Calculated properties

Compound & Symmetry & Case & Method & Remark & Result \\
\hline
zinc-blende GaAs & F-43m & Sc migration by the vacancy mechanism, path: the lowest for long-range travel, on Ga's site, paired with a vacancy of Ga, charge -3 & PBEsol & a rival form or path lies close; the same calculation in r2SCAN missed its lab check & migration volume (positive if pressure raises the barrier) -1.1 Å³; slope of the migration barrier with tensile biaxial strain in the (001) plane (minimum over orientations) -32 meV/%; slope of the migration barrier with tensile biaxial strain in the (001) plane (maximum over orientations) 62 meV/%; slope of the migration barrier with tensile strain under uniaxial stress along [110] (minimum over orientations) -25 meV/%; slope of the migration barrier with tensile strain under uniaxial stress along [110] (maximum over orientations) 65 meV/% \\
C-type scandia & - & Zn–vacancy pair moving on the Sc sublattice, path: the lowest for long-range travel, charge -4 & r²SCAN & the pair may not be bound; a rival form or path lies close; not checked against measurements & migration volume (positive if pressure raises the barrier) 1.2 Å³; slope of the migration barrier with tensile biaxial strain in the (001) plane (minimum over orientations) -109 meV/%; slope of the migration barrier with tensile biaxial strain in the (001) plane (maximum over orientations) 80 meV/%; slope of the migration barrier with tensile strain under uniaxial stress along [110] (minimum over orientations) -85 meV/%; slope of the migration barrier with tensile strain under uniaxial stress along [110] (maximum over orientations) 66 meV/% \\
diamond (carbon) & - & S–vacancy pair moving on the C sublattice, path: the lowest for long-range travel, charge 0 & HSE06 & the same calculation in r2SCAN missed its lab check & migration volume (positive if pressure raises the barrier) 4.7 Å³; slope of the migration barrier with tensile biaxial strain in the (001) plane (minimum over orientations) -399 meV/%; slope of the migration barrier with tensile biaxial strain in the (001) plane (maximum over orientations) 62 meV/%; slope of the migration barrier with tensile strain under uniaxial stress along [110] (minimum over orientations) -277 meV/%; slope of the migration barrier with tensile strain under uniaxial stress along [110] (maximum over orientations) 278 meV/% \\
W & Im-3m & Pd migration by the vacancy mechanism, path: the lowest for long-range travel, on W's site, paired with a vacancy of W & PBEsol & this method missed its lab check & migration volume (positive if pressure raises the barrier) 0.8 Å³; slope of the migration barrier with tensile biaxial strain in the (110) plane (minimum over orientations) -98 meV/%; slope of the migration barrier with tensile biaxial strain in the (110) plane (maximum over orientations) 59 meV/%; slope of the migration barrier with tensile strain under uniaxial stress along [100] -7 meV/% \\
rutile germania & P4$_{2}$/mnm & interstitial S diffusion, path: the lowest for long-range travel along one line, charge 0 & PBEsol & a rival form or path lies close; not checked against measurements & migration volume (positive if pressure raises the barrier) -1.9 Å³; slope of the migration barrier with tensile biaxial strain in the (001) plane 127 meV/%; slope of the migration barrier with tensile strain under uniaxial stress along [100] 31 meV/% \\
cubic yttria & - & Ca–vacancy pair moving on the Y sublattice, path: the lowest for long-range travel, charge -4 & HSE06 & the pair may not be bound; a rival form or path lies close; not checked against measurements & migration volume (positive if pressure raises the barrier) -0.9 Å³; slope of the migration barrier with tensile biaxial strain in the (001) plane (minimum over orientations) -52 meV/%; slope of the migration barrier with tensile biaxial strain in the (001) plane (maximum over orientations) 103 meV/%; slope of the migration barrier with tensile strain under uniaxial stress along [110] (minimum over orientations) -55 meV/%; slope of the migration barrier with tensile strain under uniaxial stress along [110] (maximum over orientations) 99 meV/% \\
wurtzite BeO & P63mc & Br migration by the interstitial mechanism, path: the lowest for long-range travel within one plane, charge +1 & r²SCAN & a rival form or path lies close; not checked against measurements & migration volume (positive if pressure raises the barrier) -0.7 Å³; slope of the migration barrier with tensile biaxial strain in the (001) plane -15 meV/%; slope of the migration barrier with tensile strain under uniaxial stress along [100] (minimum over orientations) -59 meV/%; slope of the migration barrier with tensile strain under uniaxial stress along [100] (maximum over orientations) 30 meV/% \\
theta-aluminum oxide & C2/m & Fe–vacancy pair moving on the Al sublattice, path: the lowest for long-range travel along one line, charge -3 & r²SCAN & a rival form or path lies close; not checked against measurements & migration volume (positive if pressure raises the barrier) -2.4 Å³ \\
zinc-blende InP & F-43m & Hf migration by the interstitial mechanism, path: the lowest for long-range travel, charge +2 & HSE06 & the same calculation in r2SCAN missed its lab check & migration volume (positive if pressure raises the barrier) -4.0 Å³; slope of the migration barrier with tensile biaxial strain in the (001) plane (minimum over orientations) 13 meV/%; slope of the migration barrier with tensile biaxial strain in the (001) plane (maximum over orientations) 21 meV/%; slope of the migration barrier with tensile strain under uniaxial stress along [110] (minimum over orientations) -19 meV/%; slope of the migration barrier with tensile strain under uniaxial stress along [110] (maximum over orientations) 32 meV/% \\
zinc-blende AlAs & F-43m & In migration by the interstitial mechanism, path: the lowest for long-range travel, charge +1 & r²SCAN & a rival form or path lies close; not checked against measurements & migration volume (positive if pressure raises the barrier) -1.0 Å³; slope of the migration barrier with tensile biaxial strain in the (001) plane (minimum over orientations) -6 meV/%; slope of the migration barrier with tensile biaxial strain in the (001) plane (maximum over orientations) 27 meV/%; slope of the migration barrier with tensile strain under uniaxial stress along [110] (minimum over orientations) -30 meV/%; slope of the migration barrier with tensile strain under uniaxial stress along [110] (maximum over orientations) 44 meV/% \\
ZrSiO4 & I41/amd & As migration by the interstitial mechanism, path: the lowest for long-range travel along one line, charge +3 & HSE06 & a rival form or path lies close; not checked against measurements & migration volume (positive if pressure raises the barrier) -0.2 Å³; slope of the migration barrier with tensile biaxial strain in the (001) plane 37 meV/%; slope of the migration barrier with tensile strain under uniaxial stress along [100] 18 meV/% \\
HfSiO4 & I41/amd & N migration by the vacancy mechanism, path: the lowest for long-range travel along one line, on O's site, paired with a vacancy of O, charge -1 & r²SCAN & a rival form or path lies close; not checked against measurements & migration volume (positive if pressure raises the barrier) 5.0 Å³; slope of the migration barrier with tensile biaxial strain in the (001) plane -90 meV/%; slope of the migration barrier with tensile strain under uniaxial stress along [100] (minimum over orientations) -58 meV/%; slope of the migration barrier with tensile strain under uniaxial stress along [100] (maximum over orientations) -27 meV/% \\
rhombohedral LAO & - & interstitial F diffusion, path: the lowest for long-range travel within one plane, charge +1 & HSE06 & rough, as the host's stress is far from linear; depends on the cell's size; a rival form or path lies close; not checked against measurements & migration volume (positive if pressure raises the barrier) 2.2 Å³; slope of the migration barrier with tensile biaxial strain in the (001) plane 24 meV/%; slope of the migration barrier with tensile strain under uniaxial stress along [100] (minimum over orientations) -100 meV/%; slope of the migration barrier with tensile strain under uniaxial stress along [100] (maximum over orientations) 65 meV/% \\
cubic tantalum monocarbide & - & Au–vacancy pair moving on the Ta sublattice, path: the lowest for long-range travel & PBEsol & a rival form or path lies close; not checked against measurements & migration volume (positive if pressure raises the barrier) 3.9 Å³; slope of the migration barrier with tensile biaxial strain in the (001) plane (minimum over orientations) -242 meV/%; slope of the migration barrier with tensile biaxial strain in the (001) plane (maximum over orientations) -74 meV/%; slope of the migration barrier with tensile strain under uniaxial stress along [100] (minimum over orientations) -117 meV/%; slope of the migration barrier with tensile strain under uniaxial stress along [100] (maximum over orientations) 28 meV/% \\
c-boron nitride & - & interstitial Ni diffusion, path: the lowest for long-range travel, charge +2 & HSE06 & a rival form or path lies close; not checked against measurements & migration volume (positive if pressure raises the barrier) 1.6 Å³; slope of the migration barrier with tensile biaxial strain in the (001) plane (minimum over orientations) -125 meV/%; slope of the migration barrier with tensile biaxial strain in the (001) plane (maximum over orientations) -33 meV/%; slope of the migration barrier with tensile strain under uniaxial stress along [110] (minimum over orientations) -164 meV/%; slope of the migration barrier with tensile strain under uniaxial stress along [110] (maximum over orientations) 137 meV/% \\